When ordered Zn0.25Cd0.75O2 (R-3, rhombohedral) is calculated with MACE-MPA-0 (machine-learned potential), the shear modulus (Hill average) is 36.45 GPa, the Young's modulus (Hill average) is 99.30 GPa, the highest zone-centre vibration of the computed cell is 758.0 cm⁻¹, the energy of mixing from ZnO2 and CdO2 in the Pa-3 structure is 15.99 meV/atom, the Poisson's ratio (Hill average) is 0.362 and the longitudinal speed of sound in a polycrystal is 5.299 km/s.
When half-Heusler HfRhAs (F-43m) is calculated with PET-MAD-S 1.6 (machine-learned potential), the shear modulus (Hill average) is 55.16 GPa, the Young's modulus (Hill average) is 147.3 GPa, the elastic constant C11 is 200.7 GPa, the elastic constant C12 is 123.3 GPa, the elastic constant C44 is 69.98 GPa and the Poisson's ratio (Hill average) is 0.335.
When Cd3Zn2Se3S2 (Cm, monoclinic) is calculated with PET-OMat-S (machine-learned potential), the shear modulus (Hill average) is 20.41 GPa, the Young's modulus (Hill average) is 54.01 GPa, the highest zone-centre vibration of the computed cell is 284.4 cm⁻¹, the Poisson's ratio (Hill average) is 0.323, the longitudinal speed of sound in a polycrystal is 3.964 km/s and the transverse speed of sound in a polycrystal is 2.026 km/s.
When TaSb (P213, cubic) is calculated with PET-OMat-S (machine-learned potential), the shear modulus (Hill average) is 50.74 GPa, the Young's modulus (Hill average) is 135.6 GPa, the elastic constant C11 is 196.0 GPa, the elastic constant C12 is 109.4 GPa, the elastic constant C44 is 56.42 GPa and the Poisson's ratio (Hill average) is 0.337.